{"compound": "gaseous MoF4Cl⁻", "system": "triplet, anion of: chlorotetrafluoromolybdenum", "method": "PBE0-D3(BJ)//ωB97X-D3(BJ)", "remark": "the singlet is spin-contaminated, so the true gap is probably about twice this", "S–T gap E_singlet − E_triplet (without ZPVE) [eV]": 0.39}